formula; symmetry; case; method; cell volume per atom [Å³ per atom]
hexagonal yttrium ruthenium tin germanide (Y3RuSn3Ge2); P-62m, #189; uniaxial [1-100] strain of -0.75%; DFT (PBEsol); 21.8
RbHg2ScTe4; I222; -; DFT-LDA; 34.9